Simulation summary

(101) surface of α-cristobalite SiO<sub>2</sub> with 4.9 Q³ silanols/nm², band of the bend of OH bonded to Si (mixed with the Si-O stretch of OH bonded to Si; motion of the slab's own bonds; one mode per cell) at the reacting site after the step O-Hf(C5H5)(NMe2)2* → O-HfH(C5H5)(NMe2)* + MeN=CH2 (earlier: HfCp(NMe2)3 binds at O-H and loses NMe2 as HNMe2), simulation cell of 1.6 nm² by GGA-PBEsol (remark: such values missed their lab check in r2SCAN+rVV10; the product may have lower forms) => harmonic frequency 992 1/cm